[RPBE + harmonic transition-state theory on rescaled rev-vdW-DF2 geometries and vibrations] inward migration of N at the (0001) surface of ferromagnetic Co, adsorbed nitrogen at 10.5 atoms per nm² (5 per cell), only the most loosely bound atom below the surface, moving from its most favorable site at most 2.15 Å deep to the most favorable one between 2.15 and 4.3 Å deep (remark: not checked against measurements; metastable, as a structure with another adatom moved lies lower): log10 of the rate constant in s⁻¹ (200 °C) = 0.0, log10 of the rate constant in s⁻¹ (300 °C) = 2.3, log10 of the rate constant in s⁻¹ (400 °C) = 3.9
[rev-vdW-DF2 + harmonic transition-state theory] penetration of atomic fluorine into the silicon-terminated (011) surface of PtSi, b < a < c setting, F coverage 1.3 nm⁻², lowest-energy site ≤ 2.37 Å deep → lowest-energy site 2.37–4.73 Å deep (remark: not checked against measurements): log10 of the rate constant in s⁻¹ (200 °C) = -6.6, log10 of the rate constant in s⁻¹ (300 °C) = -3.2, log10 of the rate constant in s⁻¹ (400 °C) = -0.8
[rev-vdW-DF2 + harmonic transition-state theory] nitrogen ingress at the (100) face of tungsten, N areal density 1.2 nm⁻², from the energetically preferred site in the top 2.15 Å to that 2.15–4.3 Å below the surface (remark: this method missed its lab check): log10 of the rate constant in s⁻¹ (200 °C) = -1.9, log10 of the rate constant in s⁻¹ (300 °C) = 0.7, log10 of the rate constant in s⁻¹ (400 °C) = 2.5
[BEEF-vdW + harmonic transition-state theory on rescaled rev-vdW-DF2 geometries and vibrations] outward diffusion of H at the Si-terminated ZrSi2(021) surface, axes c < a < b, 1.6 H atoms/nm², from its most stable site 2.58 to 5.16 Å deep to that up to 2.58 Å deep, no tunneling (remark: not checked against measurements): log10 of the rate constant in s⁻¹ (200 °C) = 10.8, log10 of the rate constant in s⁻¹ (300 °C) = 11.3, log10 of the rate constant in s⁻¹ (400 °C) = 11.5
[rev-vdW-DF2 + harmonic transition-state theory] subsurface H migration toward the (10-11) surface of Ru, H coverage 10.6 nm⁻² (7 atoms/cell), the most weakly held atom returning from its lowest-energy site at depth ≤2.15 Å to its lowest-energy surface site, the rest remaining adsorbed, no tunneling (remark: not checked against measurements; the saddle leads to a state with another adatom moved): log10 of the rate constant in s⁻¹ (200 °C) = 10.0, log10 of the rate constant in s⁻¹ (300 °C) = 10.6, log10 of the rate constant in s⁻¹ (400 °C) = 10.9
[BEEF-vdW + harmonic transition-state theory on rescaled rev-vdW-DF2 geometries and vibrations] subsurface N migration toward the (100) surface of Cu, 3 N adatoms per cell (5.1 per nm²), the least tightly bound one going from its lowest-energy absorbed state 2.15–4.3 Å deep to the lowest-energy one up to 2.15 Å deep, the rest staying on the surface (remark: not checked against measurements): log10 of the rate constant in s⁻¹ (200 °C) = 3.0, log10 of the rate constant in s⁻¹ (300 °C) = 4.8, log10 of the rate constant in s⁻¹ (400 °C) = 6.0
[transition-state theory on r2SCAN+rVV10] amorphous SiBCN (hydrogen content 8 at.%, cell composition Si28B24N54C8H10), reaction Si-C + CH3OH → Si-OCH3 + H-C of one molecule with one Si-C bond, one bond selected for low ETS, r = 1.93 Å, θ(Si–C–X) = 95°/112°/129°, nearest neighbors of attacked Si: 3 N and 1 C, of leaving C: 2 B and 2 Si (remark: not checked against measurements; the glass is a bond-switching model; this glass's gap and easiest reactions may be those of defects; may be several orders of magnitude too high; no tunnelling or back reaction): log10 of the rate constant in s⁻¹ (once the molecule is beside the bond, 25 °C) = -6.6, log10 of the rate per bond in s⁻¹ (in equilibrium with the gas at 1 bar, 25 °C) = -12.0
[transition-state theory on r2SCAN+rVV10] amorphous SiOₓ with x = 1.75 (modelled as Si40O70), reaction Si-O + H2 → Si-H + H-O of one molecule with one Si-O bond, at one 1.63 Å bond picked for a low product, with the attacked Si bonded to 4 O, and the leaving O to 2 Si at an angle of 139° to the bond (remark: not checked against measurements; the glass is a bond-switching model; may be several orders of magnitude too high; no tunnelling or back reaction): log10 of the rate constant in s⁻¹ (once the molecule is beside the bond, 25 °C) = -30.5, log10 of the rate per bond in s⁻¹ (in equilibrium with the gas at 1 bar, 25 °C) = -33.0